First-principles data

We ran SevenNet-0 (machine-learned potential) on HfTa4Fe (C2/m) (remark: doubtful: it relaxed to a cell whose proportions differ from the given one's by over 8%) and found that its minimum optical phonon frequency ω_min at the Γ point (imaginary modes negative) is 51.96 cm^-1. When TiNb2Sn (P42/mmc) is calculated with HISS, the minimum optical phonon frequency ω_min at the Γ point (imaginary modes negative) is 81.90 cm^-1. When CrFe5Cu2 (I4/mmm) is calculated with MACE-MPA-0 (machine-learned potential), the minimum optical phonon frequency ω_min at the Γ point (imaginary modes negative) is 101.7 cm^-1. When Cs2YBiS4 (P2/m) is calculated with PBEsol, the minimum optical phonon frequency ω_min at the Γ point (imaginary modes negative) is 44.53 cm^-1, the mean electronic dielectric constant ε∞ is 6.344 and the n_avg (long-wavelength limit, mean over directions) is 2.519. We ran PBEsol on Sc2PdZn (Fm-3m) (remark: doubtful: differences from other cells or methods may come from unequal k-meshes, smearings or other settings) and found that its minimum optical phonon frequency ω_min at the Γ point (imaginary modes negative) is 78.01 cm^-1. When Ir2Ni4Al2C (P4/mmm) is calculated with MACE-MPA-0 (machine-learned potential), the minimum optical phonon frequency ω_min at the Γ point (imaginary modes negative) is 17.41 cm^-1. We ran SevenNet-0 (machine-learned potential) on Ca4Mn3Zn (Pmm2) (remark: doubtful: it relaxed to a cell whose proportions differ from the given one's by over 8%) and found that its minimum optical phonon frequency ω_min at the Γ point (imaginary modes negative) is 53.43 cm^-1. When CaCu5AlGa (Cmcm) is calculated with PET-OMat-S (machine-learned potential), the minimum optical phonon frequency ω_min at the Γ point (imaginary modes negative) is -43.83 cm^-1. When Ga6Al2Se5S3 (P3m1) is calculated with PET-MAD-S 1.6+D3(BJ) (machine-learned potential), the minimum optical phonon frequency ω_min at the Γ point (imaginary modes negative) is 14.38 cm^-1. We ran PET-OMAD-S (machine-learned potential) on CsBaP (F-43m) and found that its minimum optical phonon frequency ω_min at the Γ point (imaginary modes negative) is 74.54 cm^-1. We ran PET-MAD-S 1.6 (machine-learned potential) on Ge2PbC2 (Ima2) and found that its minimum optical phonon frequency ω_min at the Γ point (imaginary modes negative) is 24.93 cm^-1. When Cu5RuAl6 (Cmmm) is calculated with HSE06, the minimum optical phonon frequency ω_min at the Γ point (imaginary modes negative) is 66.03 cm^-1.